Calculated properties

Crystal	Space group	System	Theory	Result
ordered Mg0.25Hg0.25Cd0.5S	I-42m, no. 121	-	r²SCAN+rVV10	elastic shear modulus 16 GPa; tensile modulus 45 GPa
InSn4Bi	C2/m, no. 12	-	r²SCAN+rVV10	net magnetic moment μ 0.00 μ_B/atom
Ba5Ta4O15	P-3m1, no. 164	-	DFT-LDA	elastic shear modulus 74 GPa; tensile modulus 189 GPa
cubic RuO4	-	-	r²SCAN+rVV10	V/N 14.3 Å^3/atom
SrCa2O3	P-3m1, no. 164	copper interstitial	the study of a defect (r²SCAN, against HSE06's band edges)	defect formation enthalpy at mid-gap E_F under the growth conditions most favourable to the defect 3.65 eV; mid-gap formation enthalpy ΔH_f of the Cu interstitial (Δμ_Cu = 0 relative to the element) 3.65 eV
ZnSiAsP	I2_12_12_1, no. 24	-	r²SCAN+rVV10	net magnetic moment μ 0.00 μ_B/atom
TiPtSi	Pnma, no. 62	-	r²SCAN	calculated band gap 0.00 eV
Mn7Sb10O18Br8	P-1, no. 2	-	r²SCAN+U+rVV10	elastic shear modulus 13 GPa; tensile modulus 35 GPa